First-principles data

| formula | case | theory | remark | gain of s electrons in the atom's sphere (relative to the same atom without the defect) |
|---|---|---|---|---|
| InGaZnO₄ in the amorphous phase | Zn atom (with a share of the trapped electrons; neighbours O at 2.00, 2.02 and 2.05 Å; nearest metal Zn at 2.51 Å; 1.75 Å from the defect) at an O vacancy (charge 0; the missing O was bonded to 1 Ga and 3 Zn; nearest metals Zn at 1.7 Å, Zn at 1.8 Å, Ga at 1.8 Å, Zn at 2.6 Å and In at 3.4 Å) | r²SCAN | a learned potential made the glass | 0.05 |
| indium zinc oxide (amorphous, 1 In per 3 Zn) | In atom (with a share of the trapped electrons; neighbours O at 2.09, 2.22, 2.25 and 2.47 Å; nearest metal Zn at 2.91 Å; 3.88 Å from the defect) at an O vacancy holding one H (charge -1; as H on metal; the missing O was bonded to 1 In and 3 Zn; nearest metals Zn at 2.0 Å, Zn at 2.1 Å, Zn at 2.4 Å, In at 2.5 Å and Zn at 3.1 Å) | r²SCAN | a learned potential made the glass; it may ionize in a larger cell; metals trap two of the electrons, and in HSE06 such forms are almost never as stable as charge +1; includes a lasting rearrangement of the glass | 0.20 |